crystal; system; functional; remark; result
solid W(C5H4tBu)2O; molecular crystal, space group C2/c, 2 formula units per primitive cell, hypothetical packing copied from the Mo analogue; r2SCAN-D4//rev-vdW-DF2; the same calculation in rev-vdW-DF2 missed its lab check on differences between like compounds; "static sublimation energy (no vibrations) 112.8 kJ/mol; sublimation enthalpy at 298 K (estimated as the static energy minus 2RT) 107.8 kJ/mol; D4 dispersion part of the static sublimation energy 70.8 kJ/mol"
sublimation of crystalline NbOCl3 as intact molecules; chain structure, space group P-421m, 4 formula units per primitive cell; r2SCAN+rVV10//rev-vdW-DF2; the same calculation in rev-vdW-DF2 missed its lab check on differences between like compounds; "static sublimation energy (no vibrations) 132.0 kJ/mol; sublimation enthalpy at 298 K 127.8 kJ/mol"
the sublimation 1/4 Nb4F20(s) → NbF5(g); molecular crystal, space group C2/m, 1 formula unit per primitive cell; r2SCAN-D4//rev-vdW-DF2; the same calculation in rev-vdW-DF2 missed its lab check on differences between like compounds; "static sublimation energy (no vibrations) 95.8 kJ/mol; sublimation enthalpy at 298 K 91.2 kJ/mol"
sublimation 1/2 Ga2(C8H15N2)2(Me)4(s) → GaC10H21N2(g) (C8H15N2 has SMILES CC(C)(C)N=C1CCC[N-]1); molecular crystal, space group P21/c, 4 formula units per primitive cell, hypothetical packing copied from the Al analogue; r2SCAN+rVV10//rev-vdW-DF2; the same calculation in rev-vdW-DF2 missed its lab check on differences between like compounds; "static sublimation energy (no vibrations) 120.1 kJ/mol; sublimation enthalpy at 298 K (estimated as the static energy minus 2RT) 115.2 kJ/mol"
solid Ti(C15H27Si)2 (C15H27Si has SMILES Cc1c(C)c([Si](C)(C)C(C)(C)C)[c-](C)c1C); molecular crystal, space group P21/c, 2 formula units per primitive cell, an ordered model of a disordered crystal; rev-vdW-DF2; "this method missed its lab check on differences between like compounds; this functional's sublimation energies depend on the pseudopotentials"; "static sublimation energy (no vibrations) 156.8 kJ/mol; sublimation enthalpy at 298 K (estimated as the static energy minus 2RT) 151.9 kJ/mol; energy to separate the crystal into unrelaxed molecules 170.2 kJ/mol; energy change of a free molecule on relaxing from its shape in the crystal -13.4 kJ/mol"
solid C9H21O3Sb (SMILES CC(C)[O][Sb]([O]C(C)C)[O]C(C)C); molecular crystal, space group Pbca, 8 formula units per primitive cell; r2SCAN-D4//rev-vdW-DF2; the same calculation in rev-vdW-DF2 missed its lab check on differences between like compounds; "static sublimation energy (no vibrations) 95.8 kJ/mol; sublimation enthalpy at 298 K (estimated as the static energy minus 2RT) 90.9 kJ/mol; D4 dispersion part of the static sublimation energy 53.1 kJ/mol"
solid Zr(C14H20NSi2)(NMe2) (C14H20NSi2 has SMILES C[Si](C)([N-][Si](C)(C)[c-]1cccc1)[c-]1cccc1); molecular crystal, space group P21/c, 4 formula units per primitive cell; rev-vdW-DF2; "this method missed its lab check on differences between like compounds; this functional's sublimation energies depend on the pseudopotentials"; "static sublimation energy (no vibrations) 120.6 kJ/mol; sublimation enthalpy at 298 K (estimated as the static energy minus 2RT) 115.6 kJ/mol; energy to separate the crystal into unrelaxed molecules 123.1 kJ/mol; energy change of a free molecule on relaxing from its shape in the crystal -2.5 kJ/mol"
solid Zr(C17H33N2Si2)(Me) (C17H33N2Si2 has SMILES CC(C)(C)[N-][Si](C)(C)c1ccc[c-]1[Si](C)(C)[N-]C(C)(C)C); molecular crystal, space group P21/c, 4 formula units per primitive cell; PBE0-D4//rev-vdW-DF2; the same calculation in rev-vdW-DF2 missed its lab check on differences between like compounds; "static sublimation energy (no vibrations) 104.6 kJ/mol; sublimation enthalpy at 298 K (estimated as the static energy minus 2RT) 99.7 kJ/mol; D4 dispersion part of the static sublimation energy 123.0 kJ/mol"
sublimation Ga2(mmp)2(Me)4(s) → Ga2(mmp)2(Me)4(g); molecular crystal, space group P21/c, 2 formula units per primitive cell, hypothetical packing copied from the In analogue; r2SCAN+rVV10//rev-vdW-DF2; the same calculation in rev-vdW-DF2 missed its lab check on differences between like compounds; "static sublimation energy (no vibrations) 124.7 kJ/mol; sublimation enthalpy at 298 K 119.8 kJ/mol"
solid Ta(iPr-famd)(NMe2)3(N3); molecular crystal, space group P212121, 4 formula units per primitive cell; r2SCAN+rVV10//rev-vdW-DF2; the same calculation in rev-vdW-DF2 missed its lab check on differences between like compounds; "static sublimation energy (no vibrations) 134.5 kJ/mol; sublimation enthalpy at 298 K (estimated as the static energy minus 2RT) 129.5 kJ/mol"
solid Ti(C12H24N3)2Cl2 (C12H24N3 has SMILES CC(C)N=C([N-]C(C)C)N1CCCCC1); molecular crystal, space group P-1, 2 formula units per primitive cell; r2SCAN-D4//rev-vdW-DF2; the same calculation in rev-vdW-DF2 missed its lab check on differences between like compounds; "static sublimation energy (no vibrations) 155.5 kJ/mol; sublimation enthalpy at 298 K (estimated as the static energy minus 2RT) 150.5 kJ/mol; D4 dispersion part of the static sublimation energy 100.9 kJ/mol"
solid Cu(C15H21N2)2 (C15H21N2 has SMILES CN=C(C=C(C)[N-]CC(C)C)c1ccccc1); molecular crystal, space group C2/c, 2 formula units per primitive cell; PBE0-D4//rev-vdW-DF2; the same calculation in rev-vdW-DF2 missed its lab check on differences between like compounds; "static sublimation energy (no vibrations) 157.1 kJ/mol; sublimation enthalpy at 298 K 150.5 kJ/mol; D4 dispersion part of the static sublimation energy 190.2 kJ/mol"
solid Rh(C8H12)(C9H7) (C8H12 has SMILES CC1=C(C)C(C)=C1C, C9H7 has SMILES c1cc[c-]2cccc2c1); molecular crystal, space group P21, 2 formula units per primitive cell, hypothetical packing copied from the Co analogue; rev-vdW-DF2; "this method missed its lab check on differences between like compounds; this functional's sublimation energies depend on the pseudopotentials"; "static sublimation energy (no vibrations) 101.2 kJ/mol; sublimation enthalpy at 298 K 95.8 kJ/mol; energy to separate the crystal into unrelaxed molecules 106.6 kJ/mol; energy change of a free molecule on relaxing from its shape in the crystal -5.4 kJ/mol"
sublimation Al2(C7H13N2)2(Me)4(s) → Al2(C7H13N2)2(Me)4(g) (C7H13N2 has SMILES CC(C)[N-]C1=NCCC1); molecular crystal, space group P21/c, 2 formula units per primitive cell; r2SCAN+rVV10//rev-vdW-DF2; the same calculation in rev-vdW-DF2 missed its lab check on differences between like compounds; "static sublimation energy (no vibrations) 151.3 kJ/mol; sublimation enthalpy at 298 K 146.2 kJ/mol"
solid C12H28GeO4 (SMILES CC(C)[O][Ge]([O]C(C)C)([O]C(C)C)[O]C(C)C); molecular crystal, space group I41/a, 2 formula units per primitive cell; r2SCAN+rVV10//rev-vdW-DF2; the same calculation in rev-vdW-DF2 missed its lab check on differences between like compounds; "static sublimation energy (no vibrations) 107.8 kJ/mol; sublimation enthalpy at 298 K 103.6 kJ/mol"
crystal-to-vapor transition 1/2 Co2(CO)8 → CoC4O4; molecular crystal, space group P21/m, 4 formula units per primitive cell; r2SCAN+rVV10//rev-vdW-DF2; the same calculation in rev-vdW-DF2 missed its lab check on differences between like compounds; "static sublimation energy (no vibrations) 140.4 kJ/mol; sublimation enthalpy at 298 K 133.3 kJ/mol"